Task: estimate the transition-state theory on rev-vdW-DF2//r2SCAN+rVV10 (no better than guessing on published processes) result for the initial uptake of HfCl4 after the inhibitor trimethylamine (100 Pa; a layer with a one-molecule gap in each cell wherever it stays) on bare Ru(0001) as against amorphous HfO2 with 6.7 × 10¹⁴ OH/cm² (precursor gas at 10 Pa) (remark: this method missed its lab check on sticking probabilities; first steps on ideal surfaces, not a film's selectivity; one patch of a glass that a learned potential made; the limits are for a further step that takes 1 s or no time; this approach missed its lab check on selectivity; uptake on HfO2 may be too high; uptake on Ru(0001) may be too high).
Answer: lower limit of log10 of the uptake rate on Ru(0001) over that on HfO2 (350 °C) -3.2 and upper limit of log10 of the uptake rate on Ru(0001) over that on HfO2 (350 °C) 0.0